Simulation summary

Compound, Symmetry, System, Functional, Remark, Result
D88 Ti5Si3, -, "Ti(2p) photoemission peak, reference: titanium, in space group 194", DFT (r2SCAN), -, BE relative to E_F 453.70 eV; BE shift -0.10 eV; initial-state shift -0.18 eV; final-state screening contribution to the chemical shift 0.08 eV
rhombohedral W2Ba3O9, R-3c, -, DFT (r2SCAN), -, α_e 7.15; Fröhlich α (holes) 7.92; averaged LO-phonon energy E_LO 44 meV
cubic GaIn3O6, Ia-3, -, DFT (r2SCAN), -, ion-clamped dielectric constant 4.28; ionic part of the relative permittivity 6.92; refraction index 2.07; birefringence 0.000; reflectivity below the band gap 0.121; electronic polarizability α_e 15.3 Å³ per formula unit
BaSn, Cmcm, -, DFT (r2SCAN), -, λ_e-ph 0.15; share of the total EPC constant due to the three lowest-frequency phonon branches 32 %; superconducting critical temperature T_c 0.00 K; anisotropic superconducting transition temperature 0.00 K; electronic specific heat coefficient γ including electron-phonon enhancement 1.3 mJ/(K² mol of formula units); N(E_F) for both spins 0.25 per eV per atom
CoSn2O5, Cmcm, at 600 K, r2SCAN+U, -, a-axis lattice thermal conductivity 3.5 W/(m·K); b-axis lattice thermal conductivity 3.5 W/(m·K); c-axis phonon thermal conductivity k_ph 3.7 W/(m·K)
BaSr2S3, Immm, at 600 K, r2SCAN+rVV10, -, force from third-order IFCs as % of that from second-order IFCs at classical thermal displacements 25; percent 4-phonon contribution to τ⁻¹ of heat-carrying phonons 12; tunnelling contribution as a percentage of thermal conductivity 5
tetragonal Zn4ZrSc5, P4/mmm, -, DFT (r2SCAN), -, electrical resistivity at 300 K 58.0 μΩ·cm
cubic CrKRb2F6, Fm-3m, -, r2SCAN+U, has imaginary modes, "frequency of the most unstable phonon mode -46 cm^-1; maximum phonon wavenumber 593 cm^-1; ω_LO,max at Γ 591 cm^-1"
HfSnO4, I41md, at 600 K, DFT (r2SCAN), -, a-axis lattice thermal conductivity 8.2 W/(m·K); b-axis lattice thermal conductivity 8.2 W/(m·K); c-axis phonon thermal conductivity k_ph 11 W/(m·K)
wurtzite InSb, P63mc, -, HSE06 + SOC, -, ratio of a-axis electrical conductivity to relaxation time at room temperature without doping 0.049 ×10¹⁸ per Ω m s; ratio of a-axis electrical conductivity to relaxation time at 600 K without doping 0.39 ×10¹⁸ per Ω m s; ratio of a-axis electrical conductivity to relaxation time at 900 K without doping 0.96 ×10¹⁸ per Ω m s; undoped electrical conductivity over relaxation time along the c axis at room temperature 0.044 ×10¹⁸ per Ω m s; undoped electrical conductivity over relaxation time along the c axis at 600 K 0.38 ×10¹⁸ per Ω m s; undoped electrical conductivity over relaxation time along the c axis at 900 K 0.95 ×10¹⁸ per Ω m s
orthorhombic SnSrS3, Pnma, -, DFT (r2SCAN), -, average frequency weighted by the Sr partial VDOS 104 cm^-1; average frequency weighted by the Sn partial VDOS 134 cm^-1; average frequency weighted by the S partial VDOS 227 cm^-1
monoclinic Cr3InS5, C2/m, -, DFT (r2SCAN), has imaginary modes; without LO-TO splitting, maximum zone-center phonon frequency (no LO-TO splitting) 376 cm^-1
monoclinic NbAlO4, P2/c, evaluated at temperature T = 600 K, DFT (r2SCAN), -, frequency at which the normalised accumulated lattice thermal conductivity for 100 nm crystallites reaches 50% 131 cm^-1; frequency at which the normalised accumulated lattice thermal conductivity for 100 nm crystallites reaches 90% 435 cm^-1
Mg2CdTe3, Cc, -, DFT (r2SCAN), -, hole Fröhlich mass 0.86 m0; electron effective mass in the Fröhlich model 0.18 m0
MgAs2O6, P-31m, -, DFT (r2SCAN), -, root-mean-square displacement of Mg along one axis at 298 K 0.076 Å; root-mean-square displacement of As along one axis at 298 K 0.054 Å; root-mean-square displacement of O along one axis at 298 K 0.066 Å
orthorhombic Bi2Sr2O7, Imma, n-type conduction, HSE06 + SOC, -, Seebeck coefficient S at T = 900 K and doping concentration 1e+18 cm⁻³ -488 μV K⁻¹; Seebeck coefficient S at T = 900 K and doping concentration 1e+19 cm⁻³ -292 μV K⁻¹; Seebeck coefficient S at T = 900 K and doping concentration 1e+20 cm⁻³ -122 μV K⁻¹
half-Heusler BiRhTi, -, -, DFT (r2SCAN), -, average self-force constant of Ti 126 N/m; average self-force constant of Rh 179 N/m; average self-force constant of Bi 190 N/m
tetragonal ordered Ge0.5Si0.5O2, I-4, n-type conduction, r2SCAN + SOC, -, max. power factor/τ (T = 300 K) 3.0 ×10¹⁰ W/(m K² s); max. power factor/τ (T = 600 K) 8.4 ×10¹⁰ W/(m K² s); max. power factor/τ (T = 900 K) 15 ×10¹⁰ W/(m K² s)
rhombohedral NdKTe2, R-3m, evaluated at temperature T = 300 K, r2SCAN+rVV10, -, a-axis lattice thermal conductivity 3.4 W/(m·K); b-axis lattice thermal conductivity 3.4 W/(m·K); c-axis phonon thermal conductivity k_ph 1.8 W/(m·K)
LaBiS3, P21/m, at 600 K, r2SCAN+rVV10, -, frequency at 50% cumulative lattice thermal conductivity 38 cm^-1; frequency at 90% cumulative lattice thermal conductivity 134 cm^-1
GdNbO4, P2/c, at 600 K, DFT (r2SCAN), -, a-axis lattice thermal conductivity 3.5 W/(m·K); b-axis lattice thermal conductivity 3.0 W/(m·K); c-axis phonon thermal conductivity k_ph 3.7 W/(m·K)
orthorhombic Ti5Ge4, Pnma, "Ge(3d) photoemission peak, reference: germanium, in space group 227", DFT (r2SCAN), -, BE relative to E_F 28.33 eV; BE shift -1.03 eV; initial-state shift -0.77 eV; final-state screening contribution to the chemical shift -0.26 eV
rhombohedral ordered Ba0.5Ca0.5S, R-3m, evaluated at temperature T = 600 K, r2SCAN+rVV10, -, median phonon mean free path for heat conduction 13 nm; median group speed of heat-conducting phonon modes 2.4 km/s; median relaxation time τ of the heat carriers 5.4 ps
W2NiB2, Immm, electrons, HSE06 + SOC, -, max. power factor/τ (T = 300 K) 17 ×10¹⁰ W/(m K² s); max. power factor/τ (T = 600 K) 28 ×10¹⁰ W/(m K² s); max. power factor/τ (T = 900 K) 24 ×10¹⁰ W/(m K² s)